tetragonal GaMn4Ni15 in No. 123 | r²SCAN | V/N: 11.2 Å3/atom
monoclinic Cl2F2In2Zn in No. 12 | r²SCAN+rVV10 | V/N: 20.9 Å3/atom
cubic Bi4Ce3Pt3 in No. 220 | r²SCAN+rVV10 | V/N: 25.2 Å3/atom
monoclinic Cl6Co2LiNa in No. 15 | r²SCAN+U+rVV10 | V/N: 22.5 Å3/atom
rhombohedral Ac3O8Rb4Tl in No. 166 | r²SCAN | V/N: 20.3 Å3/atom
Fe14NiRh in Cmmm | r²SCAN | V/N: 11.9 Å3/atom
orthorhombic Ag5GaSc6 in No. 65 | r²SCAN | V/N: 19.8 Å3/atom
monoclinic K2PaS6Sc2 in No. 12 | r²SCAN+rVV10 | V/N: 26.0 Å3/atom
tetragonal CaCu2Ga2 in No. 129 | r²SCAN | V/N: 17.4 Å3/atom
monoclinic C15H13FN2O in No. 5 | r²SCAN+rVV10 | V/N: 9.4 Å3/atom
monoclinic Fe2Ni5Pd5 in No. 12 | r²SCAN | V/N: 12.7 Å3/atom
BaPtCl6 in C2/c | r²SCAN+rVV10 | V/N: 26.8 Å3/atom
monoclinic CoSnY in No. 12 | r²SCAN | V/N: 20.8 Å3/atom
hexagonal CaGe2Rh3 in No. 191 | r²SCAN | V/N: 17.0 Å3/atom
monoclinic Ce2N4NpU in No. 10 | r²SCAN | V/N: 15.6 Å3/atom
Ca2AuIn in P4/mmm | r²SCAN | V/N: 25.9 Å3/atom
orthorhombic BrPuSe in No. 59 | r²SCAN+rVV10 | V/N: 32.2 Å3/atom
Mn2Co4Ga2C in I4/mmm | r²SCAN | V/N: 11.2 Å3/atom
orthorhombic Au5Li in No. 65 | r²SCAN | V/N: 16.8 Å3/atom
monoclinic F4FeH12N3O6P2 in No. 11 | r²SCAN+U+rVV10 | V/N: 8.7 Å3/atom
Ca3Ga2As4 in C2/c | r²SCAN | V/N: 24.3 Å3/atom
monoclinic CoCuPd6 in No. 12 | r²SCAN | V/N: 14.2 Å3/atom
monoclinic B2F8Ge in No. 5 | r²SCAN+rVV10 | V/N: 11.6 Å3/atom
tetragonal InLu2Pd2 in No. 127 | r²SCAN | V/N: 20.8 Å3/atom